First-principles data

Within r2SCAN meta-GGA, neutral B on the Ge site (B_Ge) in trigonal Sc3Ir3BGe2 (space group P31m) (relative to the pure elements, supercell of 27 atoms) is found to have a defect formation energy of 1.07 eV.
Within DFT (PBEsol), neutral Sn on the Si site (Sn_Si) in hexagonal Y3Rh9Sn3Si2 (space group P-62m) (relative to the pure elements, supercell of 34 atoms) is found to have a defect formation energy of 1.83 eV.
A neutral Si-site vacancy (V_Si) (4-fold site) in rhombohedral Ti2PtNiSi2 (space group R3m) (relative to the pure elements, supercell of 24 atoms) was studied in DFT (PBEsol), where its defect formation energy equals 4.07 eV.
Within DFT (PBEsol), a neutral O interstitial (O_i) in trigonal Mg3Y3IrCuZn (space group P3) (relative to the pure elements, supercell of 27 atoms) is found to have a defect formation energy of -4.38 eV.
A neutral Mg-on-Pd antisite (8-fold site) in Mg2Pd4In3 (space group P-3m1) (36-atom cell, from the pure elements) was studied in r2SCAN+SOC (remark: doubtful: it includes the strain energy of another functional's geometry), where its defect formation energy equals 0.99 eV.
Within r2SCAN meta-GGA, a neutral S vacancy (site 3 of 3) in Gd3CuSnS7 (space group P63) (24-atom cell, from the pure elements) (remark: doubtful: it includes the strain energy of another functional's geometry) is found to have a defect formation energy of 3.96 eV.
Within HSE06 hybrid DFT, a neutral Y-site vacancy (V_Y) in tetragonal YRhBi2 (space group P4/nmm) (relative to the pure elements, supercell of 32 atoms) (remark: doubtful: it includes the strain energy of another functional's geometry) is found to have a defect formation energy of 3.12 eV.
Within HSE06 hybrid DFT, the neutral Al self-interstitial (Al_i) in tetragonal YNi2Al2 (space group I4/mmm) (relative to the pure elements, supercell of 30 atoms) (remark: doubtful: it includes the strain energy of another functional's geometry) is found to have a defect formation energy of 1.95 eV.